Calculated properties

compound	space group	method	lowest optical phonon at the zone centre (negative if imaginary) [cm⁻¹]
LaHg3Al	I4mm	DFT-HSE06	37.91